Calculated properties

bare amorphous InGaZnO4, Ru atom (bonded to 10 C, and to Zn of the surface) of intact adsorbed Ru(EtCp)2, coverage 0.86 per nm² by r2SCAN ΔSCF on r2SCAN+rVV10 geometries (remark: its lab check passed, but had no case like this; one small patch, and a learned potential made the glass; its calibration, in a metal, may not carry over; a bond of the surface opens; less sure for a transition metal in a compound) → Ru 3d5/2 binding energy (referenced to the vacuum level of the adsorbate-free surface, calibrated to one measured line) 287.19 eV
gas-phase dissociative electron attachment e⁻ + Ta(iPr)Cl4 → Ta(iPr)Cl3 + Cl⁻ by PBE0-D3(BJ)//ωB97X-D3(BJ) (remark: not checked against measurements) → thermodynamic threshold (T = 0 K) 0.32 eV
ligand substitution reaction [In(H2O)6]³⁺ + C2H4N4 → [In(C2H4N4)(H2O)5]³⁺ + H2O in water, ligand, in any protonation state: 3-amino-1,2,4-triazole by ωB97M-V/SMD//B3LYP-D4 with no outer waters (remark: this method missed its lab check; the method's mean absolute error on like measurements is 8.1 log units) → common logarithm of the equilibrium binding constant at 25 °C 4.3, ΔrG° at 25 °C -24.8 kJ/mol
complex formation equilibrium [Ru(C2H8N2)(H2O)4]³⁺ + C2H8N2 ⇄ [Ru(C2H8N2)2(H2O)2]³⁺ + 2 H2O in aqueous medium, ligand, in any protonation state: ethylenediamine by ωB97M-V/SMD//B3LYP-D4 with no outer waters (remark: this method missed its lab check; the method's mean absolute error on like measurements is 8.1 log units) → common logarithm of the equilibrium binding constant at 25 °C 23.2, ΔrG° at 25 °C -132.3 kJ/mol
β-Si3N4(0001) with a mixed termination of 6.0 NH and 6.0 F per nm², etch step (*N)2(*NH)SiF + HF(g) + HF(g) → (*N)2SiF2···*NH2 + HF(g) (HF adding across the Si-N back bond (to *NH), with a second HF as the proton's relay), cell area 1.50 nm² by r2SCAN+rVV10 (remark: one edge is a state of the slab's back) → vacuum-referenced energy of the slab's lowest unoccupied state after reaction and desorption of any volatile product -1.86 eV
amorphous indium gallium zinc oxide with an atomic ratio of In:Ga:Zn = 2:1:1, O atom (bonded to 3 In and 1 Zn; 3.02 Å from the defect) at an O vacancy (charge +2; the missing O was bonded to 2 In and 2 Ga; nearest metals In at 2.2 Å, In at 2.5 Å, Ga at 2.5 Å, Ga at 2.6 Å and In at 3.0 Å) by LAK on r2SCAN geometries (remark: such values missed their lab check; a learned potential made the glass; includes a lasting rearrangement of the glass) → ¹⁷O quadrupolar coupling constant C_Q -2.31 MHz
clean RuAl(110), Cl atom (bonded to Hf, and to Ru of the surface; one of 4 alike) of intact adsorbed HfCl4, surface coverage 1.00 nm⁻² by RPBE ΔSCF on r2SCAN+rVV10 geometries (remark: its lab check passed, but had no case like this; at best metastable, as a reacted form is lower) → Cl 2p3/2 XPS peak position on a Fermi-referenced binding-energy scale calibrated with one measured line 198.74 eV
ionization equilibrium [VOF4(H2O)]⁻ ⇌ H⁺ + [VOF4(OH)]²⁻ in water by r2SCAN-D4/SMD//B3LYP-D4 with 12 explicit outer waters (remark: the same calculation in ωB97M-V/SMD missed its lab check; the method's mean absolute error on like measurements is 2.6 log units) → acidity constant pK_a at 25 °C 6.2
interstitial hydrogen close to the interface of a HfO2/SiO2 bilayer on (001)-oriented Si0.5Ge0.5 biaxially strained to the Si lattice constant, 0.3 Å into the Si0.5Ge0.5 from interface 1, the upper (001) face of Si0.5Ge0.5 against SiO2, bonded to 1 Ge + 1 Si at charge +1, bonded to 1 Si at charge -1, Fermi level at the VBM of Si0.5Ge0.5, against H2 molecules by r²SCAN (remark: one site in one model; a lower state of another sort isn't counted; not checked against measurements) → defect formation energy E_f for q = 0 1.26 eV
amorphous indium gallium zinc oxide with an atomic ratio of In:Ga:Zn = 1:3:2, O atom (bonded to 2 In and 1 Ga; 2.78 Å from the defect) at an O vacancy holding one H (charge +1; as H on metal; the missing O was bonded to 1 In, 1 Ga and 1 Zn; nearest metals Zn at 1.7 Å, Ga at 2.0 Å, In at 2.6 Å, Ga at 3.1 Å and Ga at 3.2 Å) by r²SCAN (remark: not checked against measurements; a learned potential made the glass; without the cell's charged background, about 0.2 eV higher per unit of positive charge; with the core hole its sign may differ) → ΔEB(O 1s, initial state) with respect to the pristine-film O average -0.46 eV, initial-state chemical shift of the O 1s XPS binding energy from the same atom's defect-free value 0.02 eV
Si2Cl6/HfSi(210) adsorption system (Si-terminated surface, crystal axes chosen so that b < c < a) by rev-vdW-DF2 (remark: a pose with a barely broken bond is lower; some starts fell apart, so it may be short-lived) → adsorption-induced change in zero-point energy -0.02 eV, q_ads (Bader) -1.13 e, change in work function due to adsorption of one adsorbate per 1.07 nm² 0.53 eV, upper end of the adsorbate's harmonic vibrational spectrum 519 cm^-1
InP, Ti_i defect by HSE06 (remark: a lower state may be missing; this method missed its lab check on levels) → emission FWHM at 300 K for electron capture in charge state +3 0.26 eV
Ta,N-codoped monoclinic HfO2 (P21/c) with Ta on 6.25% of cation sites and N on 3.12% of anion sites, fully relaxed Hf30Ta2O62N2 supercell, one special quasi-random structure by r2SCAN+rVV10 (remark: not checked against measurements) → ΔE relative to the polar Pca2_1 phase -52.9 meV per formula unit
aqueous conversion of [GaCl5]²⁻ (trigonal bipyramidal, singlet) to [GaCl5(H2O)]²⁻ (octahedral, singlet), water gained or lost referenced to the liquid by LC-ωPBE-D3(BJ)/SMD//B3LYP-D4 with no outer waters (remark: not checked against measurements) → standard Gibbs free energy change at 25 °C 30.8 kJ/mol
Si(100)-(2×1), with one H on each dimer atom, reaction H2 → H* + H* (opening one of the surface's Si-Si bonds), 1.18 nm² cell, gas at 10 Pa by transition-state theory on ωB97M-V//r2SCAN+rVV10 (remark: r2SCAN+rVV10 missed its lab check on barriers) → Arrhenius activation energy Ea with the adsorbed state as initial state, T = 250 °C 2.68 eV, log10(k/s⁻¹) from the adsorbed state at 250 °C -15.2, log10(k_−1/s⁻¹) for the reverse step at 250 °C -15.1, log10 of the reaction probability at 250 °C -27.7
wurtzite-structure GaN containing 25 at.% strontium and 25 at.% zirconium relative to total cations, cell and ions relaxed to zero stress, one Ga24Sr12Zr12N48 SQS cell, single ferroelectric domain by r2SCAN+rVV10 (remark: not checked against measurements) → elastic tensor component C11 178 GPa, elastic tensor component C12 103 GPa, elastic tensor component C13 90 GPa, elastic tensor component C33 147 GPa, elastic tensor component C44 52 GPa